Computed values

- Sc2Cr3Si4 (Pnma, orthorhombic), without spin polarization: r²SCAN formation energy -0.5 eV atom⁻¹
- Ra2PdPt (P-3m1, trigonal): r²SCAN formation energy -0.6 eV atom⁻¹
- CdI3 (Pmmn, orthorhombic): r²SCAN+rVV10 formation energy -0.5 eV atom⁻¹
- Hg3RhSe2F5 (Cm, monoclinic): r²SCAN+D4 formation energy -1.2 eV atom⁻¹
- NaScTi2O6 (P21/m, monoclinic): r²SCAN formation energy -3.3 eV atom⁻¹
- Pd2Be (I4/mmm, tetragonal): r²SCAN formation energy -0.5 eV atom⁻¹
- Ba2GeS (Pnma): r²SCAN+rVV10 formation energy -1.5 eV atom⁻¹
- Rh4Zn2TlSn (P4/mmm, tetragonal): r²SCAN formation energy -0.4 eV atom⁻¹
- CsBe2Cl5 (P31m, trigonal): r²SCAN+rVV10 formation energy -1.9 eV atom⁻¹
- PtRhO4 (Cmmm, orthorhombic): r²SCAN formation energy -0.8 eV atom⁻¹
- anti-K2NiF4-type Ba4As2O: r²SCAN+rVV10 formation energy -1.8 eV atom⁻¹
- Zr4Sb3 (I-43d): r²SCAN formation energy -0.8 eV atom⁻¹
- KUO2(BO3) (P1), no spin: r²SCAN+rVV10 formation energy -2.9 eV atom⁻¹
- CsLaF4 (P4/mmm): r²SCAN formation energy -4.0 eV atom⁻¹
- LiMgGa3As4 (P-43m): HSE06+D3 formation energy -0.5 eV atom⁻¹
- BaPdH4 (Immm, orthorhombic): r²SCAN+rVV10 formation energy -0.5 eV atom⁻¹
- Mg2InAlTe4 (I-42m, tetragonal): r²SCAN+rVV10 formation energy -0.6 eV atom⁻¹
- Rb3CuTiO4 (C2/m, monoclinic): r²SCAN formation energy -2.1 eV atom⁻¹
- Cs2Be2O3 (P21/c): r²SCAN+rVV10 formation energy -2.3 eV atom⁻¹
- TaO2(OH) (Ima2, orthorhombic): r²SCAN+D4 formation energy -2.5 eV atom⁻¹
- Li2FeInO4 (Pmm2, orthorhombic): r²SCAN formation energy -1.9 eV atom⁻¹
- YSn3Te4 (Pm-3m, cubic): r²SCAN formation energy -0.5 eV atom⁻¹
- Na2PtH6 (Fm-3m, cubic): r²SCAN+rVV10 formation energy -0.4 eV atom⁻¹
- Hg2As2O7 (C2/c, monoclinic): r²SCAN formation energy -1.0 eV atom⁻¹